1. WMo3P6SbAs (Cm): GAM electronic DOS in a window of about ±0.4 eV centered on the Fermi energy 0.209 states/eV per atom, mixing energy relative to WMo3P6As2 and WMo3P6Sb2 in the Cm structure 1.424 meV/atom
2. Ti2S3 (P-31c, no. 163), neutral interstitial Ti (Ti_{i}), 40-atom host supercell, Ti-rich regime: r2SCAN meta-GGA formation energy -1.32 eV
3. ScPt2Zn (I4/mmm), neutral Sc-on-Pt antisite, 32-atom cell: vdW-DF3-opt1 electronic DOS in a window of about ±0.4 eV centered on the Fermi energy 0.383 states/eV per atom
4. Ca4IrO6 (R-3c, no. 167), Al on the Ir site (AlIr), site fraction 1/4: HSE06 hybrid DFT (remark: doubtful: the run may have ended in a false, metastable or unconverged electronic or spin state) calculated width of the largest electronic gap close to EF 1.900 eV, calculated energy separation between the highest filled and lowest empty states 0.287 eV, maximum atom-resolved spin moment 0.940 μB